Calculated properties

A (0 0 1)-oriented surface of Bi1 La1 Sn1 (P4/nmm) was studied in r2SCAN+rVV10, where its surface formation energy equals 0.58 J m⁻².